Simulation summary

DFT-HSE06 run on Al1 Ga1 In2 S6 [P6̄m2] finished: calculated minimum direct energy gap = 1.421 eV
PET-OMat-S (machine-learned potential) run on Ni1 Zn1 [P4/mmm], on the lattice of PdZn finished: bulk modulus K = 46 GPa
PBE+D3(BJ) run on Nb1 S2 Te2 W1 [P3m1] finished: mean density of states in a window of roughly ±0.2 eV centred on EF = 0.640 states/eV per atom, arithmetic mean of the Voigt and Reuss shear moduli = 20.27 GPa, VRH Young's modulus = 53.68 GPa, C11 = 151.9 GPa, C12 = 33.93 GPa, C13 = 15.02 GPa
HSE06@PBE run on beta-tridymite SiO₂, +1.6% biaxial strain in the (10-10) plane finished: calculated band gap = 7.08 eV; vs expt.: unstrained SiO2 (quartz, P3121): band gap 9.0 eV (approximate)